compound	case	method	remark	size of the largest atomic moment that opposes the main one (in its PAW sphere) [μB]	size of the largest atomic moment (in its PAW sphere) [μB]
one H atom on free-standing graphene with a six-atom hole (one ring)	at its landing site	r2SCAN+rVV10	-	0.58	0.58
one NH3 molecule on free-standing graphene with a six-atom hole (one ring)	in its physisorption well	HSE06-D3(BJ) on r2SCAN+rVV10 geometries	the molecule can also react with the sheet	0.58	0.58
one Ar atom on free-standing graphene with a six-atom hole (one ring)	in its physisorption well	RPBE-D3(0) on r2SCAN+rVV10 geometries	-	0.52	0.52
one He atom on free-standing monolayer 1H-MoS2 with two neighbouring S vacancies in the upper face	at the maximum of the minimum-energy path through the sheet	rev-vdW-DF2 on r2SCAN+rVV10 geometries	-	0.34	0.34
one F atom on free-standing monolayer h-BN with a single B vacancy	where it lands	RPBE-D3(0) on r2SCAN+rVV10 geometries	-	0.54	0.54